compound  case  method  remark  maximum cross-section σ_max of the 1st of 2 O K-edge absorption peaks [Mb]  X-ray absorption cross-section σ at the 2nd of 2 O K-edge peaks [Mb]
amorphous InGaZnO4  O atom (neighbours Ga at 1.85 Å (which has 4 O), Ga at 1.92 Å (5 O), Zn at 1.93 Å (4 O)), defect-free, quenched sample 4, 1 eV broadening, energy scale calibrated to ZnO's measured peak  LAK with a full core hole on r2SCAN geometries  not checked against measurements; a learned potential made the glass  1.14  0.68